Calculations on Ba4PbSeI2 [P2/m] (-3% biaxial strain in the (001) plane) with PBEsol yield an energy relative to the unstrained cell of 8.132 meV/atom and a mean in-plane stress, positive in tension of -1.044 GPa.

Calculations on Ca3SO6 [No. 148] (on the lattice of Ca3SeO6) with MACE-MPA-0 (machine-learned potential) yield a shear modulus (Hill average) of 52.18 GPa, a Young's modulus (Hill average) of 126.8 GPa, an elastic constant C11 of 152.9 GPa, an elastic constant C12 of 31.94 GPa, an elastic constant C13 of 27.17 GPa and an elastic constant C33 of 191.0 GPa.

Calculations on YOBr [P4/nmm] (on the lattice of SbOBr) with r2SCAN+rVV10 yield a mean electron effective mass of 0.64 m_e.

With PBEsol, we obtain for In5N2Sb3 [Imm2] (+1.6% uniaxial strain along [010]) a density of states within about 0.2 eV of the Fermi level of 0.269 states/eV per atom, an energy relative to the unstrained cell of 1.853 meV/atom and a uniaxial stress, positive in tension of 1.632 GPa.